DFT results

crystal; space group; functional; remark; formation energy [eV per atom]
Mo2Si; P-31m; GGA-PBEsol; -; 0.28
tetragonal NaAgZnSnS4; I-4, tetragonal; HSE; -; -0.68
KHBr2; P63/mmc; r2SCAN+rVV10; -; -1.24
Si5CGe4; I-4; GGA-PBEsol; -; 0.07
V5PtC2; Immm; LDA; doubtful: it includes the strain energy of another functional's geometry; -0.46
Hf2RuSi2; C2/m; r²SCAN; -; -0.91
cubic Ba2MoWO6; Fm-3m, cubic; r²SCAN; -; -2.69
orthorhombic SbPS4; C222_1, orthorhombic; SevenNet-l3i5+D3(BJ) (machine-learned potential); -; -0.29
orthorhombic Lu3Sc3In2O; Fmm2, orthorhombic; GGA-PBEsol; -; -0.94
tetragonal Mg2Mo4NiRh5; I4/mmm, tetragonal; GGA-PBEsol; -; -0.22
orthorhombic Ba3SrZr2S4Te4; Amm2, orthorhombic; GGA-PBEsol; -; -1.74
rhombohedral Zr3Nb3Au2; R32, rhombohedral; GGA-PBEsol; -; -0.28
tetragonal Au5Ag4; I4/mmm, tetragonal; PET-OMat-S (machine-learned potential); -; -0.06
monoclinic MgAg2SnTeSe3; Cm, monoclinic; SevenNet-l3i5 (machine-learned potential); -; -0.44
monoclinic Ti3InN; C2/m, monoclinic; WC; doubtful: it includes the strain energy of another functional's geometry; -1.02
TiCoAl2; R3m; MACE-MPA-0 (machine-learned potential); -; -0.15
monoclinic Fe2Pd6Ag; C2/m, monoclinic; GGA-PBEsol; -; -0.05
orthorhombic Hf2ZrN; Cmmm, orthorhombic; HSE; doubtful: it includes the strain energy of another functional's geometry; -0.99
monoclinic Hf3PtS4Te4; P2/m, monoclinic; r2SCAN+D3(BJ); -; -1.03
Mg3PtPd2; P4/mmm; vdW-DF-cx; doubtful: it includes the strain energy of another functional's geometry; -0.73
tetragonal Mn2Ge; I4/mmm, tetragonal; MACE-MPA-0 (machine-learned potential); -; -0.08
rhombohedral ordered Mg0.8Cd0.2Te; R3m, rhombohedral; GGA-PBEsol; -; -0.73
tetragonal NbCo2Al3; P4/mmm, tetragonal; r²SCAN; -; -0.48
cubic CaAuAgIn; F-43m, cubic; SG4; -; -0.43